Computed values

With HSE06 on r2SCAN geometries, we obtain for a Ga atom (bonded to 4 O at 1.80 to 1.88 Å) (the lower in coupling of 2 such) in a-InGaZnO₄ at a low density of 4.75 g/cm³ (melt-quench model no. 4, without defects) (remark: such values missed their lab check; a learned potential made the glass) a ⁷¹Ga C_Q of -19.1 MHz.
Calculations on Ca on Ru's site at the coherent twin boundary on (10-11) in Ru (space group P63/mmc) with DFT-r2SCAN (remark: not checked against measurements) yield an E_seg at the tighter in-plane site of the fault, negative for binding of 0.193 eV and a ΔE_seg (most favorable site near the fault, negative = segregation favored) of -0.612 eV.
With HSE06+D3(BJ)//r2SCAN+rVV10, we obtain for a 4-atom Ru cluster on Si(111), with one CH3 on each top Si atom (lowest form found, unreacted with the surface) (remark: the same calculation in r2SCAN+rVV10 missed its lab check; a much lower form may have been missed; rests on an intact structure that is metastable against reacting with the surface) a fragmentation energy, N → 2 + 2 atoms, both fragments adsorbed of 3.84 eV.
With DFT-HSE06, we obtain for As_Si–Al_Si in low quartz (silica) (charge -1, spin 1/2, about C1 symmetry, nucleus: As with 4 O at 1.69 to 1.85 Å, part of the defect and with the most spin) (remark: this charge is never the stable one; the isotropic part lacks core polarization; in a test radical the isotropic part was over 25% off the all-electron value) an isotropic part of the ⁷⁵As hyperfine interaction of 4055 MHz and a ⁷⁵As anisotropic HFCC (A∥ − A_iso)/2 of 94.5 MHz.
With HSE06 on r2SCAN+rVV10 geometries, we obtain for a vacuum-separated HfO₂ (112) slab containing 8 cation planes and constructed from the tetragonal structure (space group P42/nmc) (planes indexed in a 3.6 × 3.6 × 5.2 Å lattice, strained by -1.5% along both in-plane axes, bare surfaces) (remark: not checked against measurements) an E_rel of the parent bulk at equal strain (ref. unstrained bulk m-phase, P21/c) of 170.3 meV per cation.
Calculations on the aqueous cleavage of the Ge-H bond of GeH2(SiH3)-H (a cluster model of SiGe) by water (3 further explicit waters, in pure water, direct path with no adduct) with B3LYP-D4/C-PCM (remark: this method missed its lab check; ωB97M-V's barriers for Ge and SiGe are far above those from measured etch rates) yield a ΔG(lower → upper point) at T = 25 °C using the barrier-determining pair from ωB97M-V of 190.3 kJ/mol.
With DFT-PBEsol, we obtain for antipolar orthorhombic (Pbca) Hf0.5Zr0.5O2 with Sc on 6.25% of the cation sites and F on 3.12% of the anion sites (stress-free, one quasi-random Hf15Zr15Sc2O62F2 cell) (remark: not checked against measurements) a shortest pseudocubic lattice parameter of 5.005 Å, an intermediate axis length of the pseudocubic unit cell of 5.064 Å and a longest pseudocubic axis of 5.229 Å.
Calculations on tricarbonyl(trimethylenemethane)ruthenium adsorbed on a full inhibitor layer of (dimethylamino)trimethylsilane (bound by SiMe3(NMe2) → SiC5H14N* + ½ H2; 2.0 per nm²) on bare Mo(110) (1.54 nm² cell) with optB88-vdW//r2SCAN+rVV10 (remark: not checked against measurements; it binds more strongly between the inhibitors; its electronic state is in doubt) yield an E_ads of the molecule (negative = bound) of -0.41 eV.
With HSE06-D3//r2SCAN+rVV10, we obtain for atomic F adsorbed on hydroxylated α-Al2O3(0001), with 15.3 bridging OH per nm² (surface coverage 0.73 /nm²) (remark: not checked against measurements; at best metastable, as a reacted form is lower in r2SCAN+rVV10) an E_ad (negative values indicate attraction to the surface) of -1.02 eV and an adsorption energy per half F₂ molecule consumed, free F₂ as reference of -0.25 eV.